In the lab, ZrS2 (P-3m1) shows a formation enthalpy of -135.3 kcal/mol (298 K). We ran PBE+D3(BJ) on zirconium(IV) sulfide (space group P4$_2$/nmc) and found that its ΔH$_f$ is -1.49 eV atom⁻¹.
We ran DFT (LDA) on SnP (space group F-43m) and found that its ΔH$_f$ is 0.26 eV atom⁻¹.
When NaCuH$_2$S$_2$ (space group Pccm) is calculated with PBE+D3(BJ) (remark: doubtful: it relaxed to a cell whose proportions differ from the given one's by over 8%), the ΔH$_f$ is -0.42 eV atom⁻¹.
We ran SCAN on Sn$_3$Se$_2$O$_4$ (space group C2) (remark: doubtful: it includes the strain energy of another functional's geometry) and found that its ΔH$_f$ is -1.00 eV atom⁻¹.
When La2NiIn5Ga5 (space group I-4m2) is calculated with SevenNet-0 (machine-learned potential), the ΔH$_f$ is -0.32 eV atom⁻¹.
We ran DFT-r2SCAN on InAlSe$_3$ (space group P6$_3$/mmc) (remark: doubtful: it includes the strain energy of another functional's geometry) and found that its ΔH$_f$ is -0.71 eV atom⁻¹.
When Bi$_3$Se$_2$S (space group P$\bar{3}$m1) is calculated with DFT (LDA), the ΔH$_f$ is -0.25 eV atom⁻¹.
We ran MACE-MPA-0 (machine-learned potential) on Sc$_2$YGa$_3$N$_6$ (space group Cm) and found that its ΔH$_f$ is -0.90 eV atom⁻¹.
When spinel nickel cobalt sulfide is calculated with optB86b-vdW (remark: doubtful: it includes the strain energy of another functional's geometry), the ΔH$_f$ is -0.64 eV atom⁻¹.
We ran DFT-PBEsol on Fe2PtMn (space group I4/mmm) (remark: not the ground state) and found that its ΔH$_f$ is 0.01 eV atom⁻¹.
We ran PET-OMat-S (machine-learned potential) on HfAgGe (space group I4/mmm) and found that its ΔH$_f$ is -0.35 eV atom⁻¹.
In experiments on La2O3 (A-type, P-3m1), the formation enthalpy is -1793.7 kJ/mol (298 K). We ran DFT-PBE on La2O3 (space group P6/mmm) (started as P-62m) and found that its ΔH$_f$ is -3.24 eV atom⁻¹.
When Li$_2$MnTa$_3$O$_8$ (space group R3m) is calculated with DFT-PBE (remark: doubtful: it includes the strain energy of another functional's geometry), the ΔH$_f$ is -2.29 eV atom⁻¹.
We ran DFT-r2SCAN on Ta$_3$Ir$_3$Ge$_2$Si (space group P$\bar{6}$) (remark: doubtful: it includes the strain energy of another functional's geometry) and found that its ΔH$_f$ is -0.53 eV atom⁻¹.
When Li$_2$TaNbO$_6$ (space group Amm2) is calculated with DFT-PBEsol, the ΔH$_f$ is -2.55 eV atom⁻¹.
When ScLuAlInO6 (space group R3) is calculated with DFT-PBE, the ΔH$_f$ is -2.84 eV atom⁻¹.
When HfVS$_4$ (space group Pc) is calculated with MACE-MPA-0 (machine-learned potential), the ΔH$_f$ is -1.02 eV atom⁻¹.
We ran PET-OMAD-S (machine-learned potential) on a 2D sheet of germanium diselenide and found that its ΔH$_f$ is -0.16 eV atom⁻¹.
When CuNi$_6$Al (space group P4/mmm) is calculated with DFT-PBE, the ΔH$_f$ is -0.19 eV atom⁻¹.
When V$_3$S$_4$Se$_2$ (space group P$\bar{3}$m1) is calculated with DFT-PBE (remark: doubtful: it includes the strain energy of another functional's geometry), the ΔH$_f$ is -0.82 eV atom⁻¹.
We ran PBE+D3(BJ) on AuBiO$_2$ (space group P4mm) and found that its ΔH$_f$ is -0.31 eV atom⁻¹.
When Cd2SbCl (space group P3m1) is calculated with PET-OMat-S (machine-learned potential), the ΔH$_f$ is -0.39 eV atom⁻¹.
When ordered AlSb$_{0.75}$As$_{0.25}$ (space group P$\bar{4}$3m) is calculated with DFT-PBEsol, the ΔH$_f$ is -0.18 eV atom⁻¹.
When AlInN2 (space group Pmma) is calculated with rev-vdW-DF2, the ΔH$_f$ is -0.24 eV atom⁻¹.
We ran DFT-PBE on Cd5ZnO6 (space group P-3m1) (remark: doubtful: it includes the strain energy of another functional's geometry) and found that its ΔH$_f$ is -1.11 eV atom⁻¹.
We ran RPBE on IrNi$_3$Sn$_4$ (space group R3m) and found that its ΔH$_f$ is -0.02 eV atom⁻¹.
When Al$_3$B$_5$N$_8$ (space group P3m1) is calculated with PET-OMat-S (machine-learned potential) (remark: doubtful: it includes the strain energy of another functional's geometry), the ΔH$_f$ is -0.57 eV atom⁻¹.
We ran DFT-PBE on Hg2SSe (space group P3m1) and found that its ΔH$_f$ is -0.21 eV atom⁻¹.
We ran DFT (LDA) on sodium metathioborate (space group Pmc2$_1$) and found that its ΔH$_f$ is -0.73 eV atom⁻¹.
When a 2D sheet of tantalum(IV) sulfide is calculated with DFT (LDA), the ΔH$_f$ is -1.26 eV atom⁻¹.
Measurements on SrTiO3 (Pm-3m) find a formation enthalpy of -1672.4 kJ/mol (298 K). We ran DFT (LDA) on cubic SrTiO3 (space group Pm-3m) and found that its ΔH$_f$ is -3.60 eV atom⁻¹.
When Y$_2$Sc$_2$InN$_5$ (space group I4/mmm) is calculated with DFT-PBE, the ΔH$_f$ is -1.33 eV atom⁻¹.